Calculated properties

crystal; symmetry; case; functional; remark; local moment on the C atom (charge -3, in its PAW sphere) [μB]
O6 Pb2 Ti1 Zr1; R3m; C_Pb, 3a site, CN = 9 (O), d_avg = 2.77 Å; DFT-r2SCAN; this charge state isn't settled; 0.30